Simulation summary

monoclinic CsHS3 in P21
functional: r2SCAN+rVV10
formation energy per atom: -0.6 eV atom⁻¹